Simulation summary

a threefold-coordinated Si atom with one dangling bond and three Si neighbours, near the interface between Al2O3 and Si(001) (0.5 Å into the Si from interface 2, the lower (001) face of Si against Al2O3, total charge 0, reaction: Si• + H2 → Si-H + H) was studied in r2SCAN+rVV10 + transition-state theory with a kT/h prefactor (remark: one path at one site in one model; the released atom ends up bonded, not free; the same calculation in HSE06 missed its lab check), where its log10 kf (kf in s⁻¹, ZPE-corrected) at 125 °C equals 2.5, its log10 kf (kf in s⁻¹, ZPE-corrected) at 400 °C equals 7.0, its base-10 logarithm of the reverse rate constant (s⁻¹) including zero-point energy at 125 °C equals 3.6 and its base-10 logarithm of the reverse rate constant (s⁻¹) including zero-point energy at 400 °C equals 7.6. gaseous Si(CF3)Cl2 (name: dichloro(trifluoromethyl)silicon) was studied in ωB97M-V//ωB97X-D3(BJ), where its adiabatic electron affinity (AEA) equals 3.16 eV. Within ωB97M-V//ωB97X-D3(BJ), gaseous C2HF5 (name: pentafluoroethane) is found to have a ΔE_relax (cation, neutral geometry → cation geometry) of -1.39 eV. Within r2SCAN+rVV10//rev-vdW-DF2, the reaction SiF2N(CH3)2* → N(CH3)2* + SiF2* on Ni-terminated δ-Ni2Si(100) (axes b < a < c) (remark: not checked against measurements) is found to have a reaction energy relative to isolated adsorbed species, without coadsorbate interactions of 0.66 eV. Within RPBE, Cl diffusion along the Σ3 (111)[1-10] symmetric tilt grain boundary in bcc W (remark: the same calculation in r2SCAN missed its lab check) is found to have an activation energy for migration of the Cl interstitial or interstitialcy along [1-10] of 1.47 eV and an activation energy for migration of the Cl interstitial or interstitialcy along [11-2] of 1.47 eV. an isolated pair of neutral Zn and Cd atoms (lowest electronic state found, positive if the Cd end is positive) was studied in scalar-relativistic r2SCAN, where its dipole moment with the atoms 0.8 Å apart equals -1.18 D, its dipole moment with the atoms 0.9 Å apart equals -0.70 D, its dipole moment with the atoms 1 Å apart equals -0.41 D, its dipole moment with the atoms 1.1 Å apart equals 0.01 D, its dipole moment with the atoms 1.2 Å apart equals -0.11 D and its dipole moment with the atoms 1.3 Å apart equals -0.02 D. Within rev-vdW-DF2, the reaction CH2CH2CHC* → CHCH2CHC* + H* on Ru(0001) is found to have a d(C–H) at the transition state for the bond being cleaved of 1.56 angstrom, a transition-state imaginary-mode wavenumber with immobile slab atoms, sign dropped of 818 cm-1, a Bader charge on the adsorbate in the transition state (net) of -0.77 e and a ΔE_ZPE‡ for the forward reaction of -0.12 eV. Within B2GP-PLYP-D3(BJ)//ωB97X-D3(BJ), the gas-phase dissociative ionization e⁻ + Zn(EtCp)2 → Zn(EtCp) + EtCp⁺ + 2 e⁻ (remark: not checked against measurements; a ground state's spin is unsure) is found to have an Eth (thermochemical, 0 K) of 10.41 eV. Within r2SCAN+rVV10//rev-vdW-DF2, the reaction Ti(Cp)* + H* → Ti* + CpH* on Al-terminated Al3Ti(110) (remark: this method puts whole depositions too far uphill) is found to have a reaction energy relative to isolated adsorbed species, without coadsorbate interactions of 2.37 eV. Within LAK on r2SCAN geometries, an O atom (bonded to 3 In and 1 Zn; to 2 In and 2 Zn without the defect; 2.70 Å from the defect) at interstitial H (charge -1; as a hydroxyl; nearest metals Zn at 2.3 Å, Zn at 2.4 Å, In at 2.7 Å, In at 2.7 Å and In at 3.1 Å) in a-InGaZnO (In:Ga:Zn = 5:1:6) (remark: such values missed their lab check; a learned potential made the glass; metals trap two of the electrons, and in HSE06 such forms are almost never as stable as charge +1; includes a lasting rearrangement of the glass) is found to have a C_Q (e²qQ/h) of ¹⁷O of 1.92 MHz. Within PBEsol + Landauer transport, the fcc Cu(001) / 15.6 O atoms per nm² / fcc Cu(001) junction (listed from the bottom up, close-packed rows parallel) (remark: the same calculation in r2SCAN missed its lab check on sharp joins of pure metals; an idealized interface; its magnetic state is unsure; a lower structure may exist) is found to have a spin-up areal resistance of 6.43 fΩ m² and a spin-down resistance-area product of 6.43 fΩ m². A Ga atom (bonded to 5 O; 2.79 Å from the defect) at interstitial H (charge +1; as a hydroxyl; nearest metals Zn at 2.2 Å, Ga at 2.5 Å, Ga at 2.8 Å, Zn at 2.8 Å and In at 3.0 Å) in a-InGaZnO (In:Ga:Zn = 3:1:2) was studied in LAK on r2SCAN geometries (remark: such values missed their lab check; a learned potential made the glass), where its ⁷¹Ga quadrupolar coupling constant C_Q equals -16.2 MHz. CHCCHCO on Si-terminated CoSi2(111) was studied in optB88-vdW//rev-vdW-DF2 (remark: the same calculation in rev-vdW-DF2 missed its lab check on binding energies), where its ΔG_ads (harmonic approximation, 200 °C, 10 Pa) equals -1.42 eV, its ΔG_ads (harmonic approximation, 300 °C, 10 Pa) equals -1.09 eV and its ΔG_ads (harmonic approximation, 400 °C, 10 Pa) equals -0.76 eV. Within r2SCAN+rVV10, a single Rh adatom on bare C54-TiSi2(001) (remark: this method missed its lab check on metal adatoms; the adatom is metastable, as it's lower once it enters or rearranges the surface; the thin slab distorts; the surface is metastable, as it has a lower form) is found to have an adatom adsorption energy E_ads (gas-phase atom as zero, negative if bound) of -6.342 eV. Within r2SCAN + SOC, Lu2 Pb1 Pd2 (P4/mbm, no. 127) (geometry optimized at the r²SCAN level) is found to have a mean Fermi velocity vF of 5.89 ×10⁵ m/s. gaseous In(SiMe3)Cl2 was studied in PBE0-D3(BJ), where its d(In-Si), centre to ligand equals 2.579 angstrom, its d(In-Cl), centre to ligand equals 2.345 angstrom, its intrinsic atomic orbital (IAO) charge of the central In atom equals 0.70 e and its atoms-in-molecules (AIM) charge of the central In atom equals 1.03 e. Within scalar-relativistic LDA, an isolated pair of neutral Ti and V atoms (lowest electronic state found, spin-unrestricted) (remark: unlike r2SCAN's) is found to have a number of excess majority-spin electrons at a distance of 1.4 Å of 3. A surface O atom (bonded to Ga, and to Mo of the adsorbate; 0.4 Å above the adsorbate-free surface's top heavy atom) beside the adsorbed product of the step MoO2Cl2 → MoO2Cl* + Cl* on pristine (010) facet of β-phase Ga2O3 (0.73 nm⁻² coverage) was studied in r2SCAN on r2SCAN+rVV10 geometries (remark: the surface is metastable, as it has a lower form; the product may have lower forms), where its ground-state q_Bader(O) equals -1.13 e and its Bader charge of O with the core hole (hole charge included) equals -0.72 e. Within ωB97M-V//ωB97X-D3(BJ), the gas-phase dissociative ionization e⁻ + SiH3(OtBu) → SiH2(OtBu)⁺ + H + 2 e⁻ (remark: not checked against measurements) is found to have an Eth (thermochemical, 0 K) of 10.48 eV. Within transition-state theory on optB88-vdW//r2SCAN+rVV10, the reaction [C4H9S]* + MoO2Cl2 → Cl* + [C4H9S]MoO2Cl at a full inhibitor layer of butanethiol (bound by BuSH + OH* → C4H9S* + H2O; 4.1 per nm²) on amorphous WO3, OH coverage 4.1 nm⁻² (native WOx model) (1.46 nm² periodic slab, gas held at 10 Pa) (remark: not checked against measurements; from a constrained structure, not a true saddle; one patch of a glass that a learned potential made; with estimated vibrations) is found to have an Arrhenius Ea of the reaction from the adsorbed state at 400 °C of 1.64 eV, a log10 of the rate constant from the adsorbed state in s⁻¹ at 400 °C of 1.0, a log10 kr (reverse reaction, kr in s⁻¹) at 400 °C of 3.1 and a log10 of the probability of reaction per gas-surface collision at 400 °C of -10.6. the gas-phase dissociative electron attachment e⁻ + SiMe3(OMe) → SiMe3 + OCH3⁻ was studied in CCSD(T)//ωB97X-D3(BJ) (remark: not checked against measurements), where its Eth (thermochemical, 0 K) equals 3.57 eV. the gas-phase reaction Si(CH3)3(OCH3) + SiH3NHSiH3 → Si(CH3)3(N(SiH3)2) + CH3OH (second reactant: a molecular model of an imide bridge; surface modeled: silicon nitride) was studied in CCSD(T)//ωB97X-D3(BJ) (remark: not checked against measurements), where its heat of reaction ΔH at 298 K equals 31.5 kJ/mol. a BN monolayer on a polar single-layer CuInP2Se6 substrate (BN(√7×√7)/polar layer(1×1), interlayer twist 19°, polar layer strained to commensurability, its Cu-free face at the interface, its dipole away from the interface) was studied in rev-vdW-DF2 (remark: not checked against measurements), where its interlayer binding energy Eb equals 15.07 meV/Å², its van der Waals gap (distance between facing atomic planes) equals 3.450 angstrom and its electric potential of the vacuum above relative to the vacuum below equals -0.146 V. Within r2SCAN with semicore states, an O atom (bonded to 1 In, 1 Ga and 1 Zn at 1.85 to 2.14 Å) in amorphous InGaZnO4 of low density (5.24 g/cm³) (defect-free, quenched sample 1) (remark: such values missed their lab check; a learned potential made the glass) is found to have a C_Q (e²qQ/h) of ¹⁷O of 3.74 MHz.